When SrCdHf<sub>2</sub>O<sub>6</sub> [No. 146] is calculated with r2SCAN+rVV10, the magnetization M is 0.0 Bohr magnetons per atom.
We ran r²SCAN on LaRuIn<sub>5</sub> [No. 123] and found that its magnetization M is 0.0 Bohr magnetons per atom.
We ran r2SCAN+U on KAu<sub>2</sub>CrF<sub>6</sub> [No. 162] and found that its magnetization M is 0.0 Bohr magnetons per atom.
We ran r2SCAN+U on Cs6V2Br5F7 [Amm2] (remark: the magnetic order is undecided) and found that its magnetization M is 0.2 Bohr magnetons per atom.
We ran GGA-PBE on Pb<sub>2</sub>(BF<sub>4</sub>)F<sub>3</sub> [No. 9] and found that its magnetization M is 0.0 Bohr magnetons per atom.
We ran rVV10 on ICl<sub>7</sub> [No. 1] and found that its magnetization M is 0.0 Bohr magnetons per atom.
When Ag<sub>2</sub>SiSe<sub>3</sub> [No. 9] is calculated with HSEsol, the magnetization M is 0.0 Bohr magnetons per atom.
We ran r²SCAN on Li<sub>2</sub>SnSeS<sub>2</sub> [No. 36] and found that its magnetization M is 0.0 Bohr magnetons per atom.
When FeMoO₃ [R3c, no. 161] is calculated with r2SCAN+U (remark: the magnetic order is undecided), the magnetization M is 0.0 Bohr magnetons per atom.
We ran r²SCAN on Lu<sub>2</sub>ZrS<sub>4</sub> [No. 10] and found that its magnetization M is 0.0 Bohr magnetons per atom.
When TlSrBr<sub>3</sub> [No. 62] is calculated with r²SCAN, the magnetization M is 0.0 Bohr magnetons per atom.
We ran r²SCAN on YNiGe [No. 62] and found that its magnetization M is 0.0 Bohr magnetons per atom.
When CsMnFeTe3 [C2221] is calculated with r2SCAN+rVV10, the magnetization M is 0.0 Bohr magnetons per atom.
When CoZn [Pm-3m] is calculated with GGA-PBE, the magnetization M is 0.3 Bohr magnetons per atom.
When Sm<sub>30</sub>O<sub>44</sub>(O<sub>2</sub>) [No. 8] is calculated with r²SCAN (remark: 4f moments left out), the magnetization M is 0.0 Bohr magnetons per atom.
When Na<sub>2</sub>TiBr<sub>6</sub> [No. 146] is calculated with r2SCAN+rVV10, the magnetization M is 0.0 Bohr magnetons per atom.
We ran HSE on Cs<sub>2</sub>TlF<sub>3</sub> [No. 164] and found that its magnetization M is 0.0 Bohr magnetons per atom.
We ran r2SCANh on CaZn<sub>2</sub>N<sub>2</sub> [No. 164] and found that its magnetization M is 0.0 Bohr magnetons per atom.
We ran r²SCAN on Tl<sub>3</sub>CuMn<sub>2</sub>S<sub>4</sub> [No. 8] and found that its magnetization M is 0.0 Bohr magnetons per atom.
We ran HSE on NaBeNbO<sub>4</sub> [No. 82] and found that its magnetization M is 0.0 Bohr magnetons per atom.
When CaNH [No. 62] is calculated with GGA-PBE, the magnetization M is 0.0 Bohr magnetons per atom.
When K2NaAlH5 [C2/m] is calculated with r²SCAN, the magnetization M is 0.0 Bohr magnetons per atom.
We ran r²SCAN on VTcBr<sub>2</sub>Cl<sub>4</sub> [No. 5] and found that its magnetization M is 0.0 Bohr magnetons per atom.
We ran r²SCAN on Ca<sub>4</sub>Fe<sub>2</sub>Al<sub>2</sub>O<sub>11</sub> [No. 87] and found that its magnetization M is 0.0 Bohr magnetons per atom.
We ran r²SCAN on Y<sub>6</sub>Al<sub>2</sub>As<sub>7</sub> [No. 148] and found that its magnetization M is 0.0 Bohr magnetons per atom.
When LiTiO(AsO<sub>4</sub>) [No. 39] is calculated with r²SCAN, the magnetization M is 0.0 Bohr magnetons per atom.
We ran r2SCAN+rVV10 on LaSc<sub>2</sub>S<sub>4</sub> [No. 63] and found that its magnetization M is 0.0 Bohr magnetons per atom.
When YScSeS [P63mc] is calculated with GGA-PBE, the magnetization M is 0.0 Bohr magnetons per atom.
We ran r2SCAN+U on Cs2MnO4 [P-1] (remark: the magnetic order is undecided) and found that its magnetization M is 0.1 Bohr magnetons per atom.
When Li<sub>2</sub>BeF<sub>4</sub> [No. 164] is calculated with r²SCAN, the magnetization M is 0.0 Bohr magnetons per atom.
We ran PBE+U on Cr<sub>2</sub>TiNbO<sub>8</sub> [No. 44] and found that its magnetization M is 0.4 Bohr magnetons per atom.
When KCu<sub>2</sub>O<sub>3</sub> [No. 141] is calculated with r²SCAN, the magnetization M is 0.0 Bohr magnetons per atom.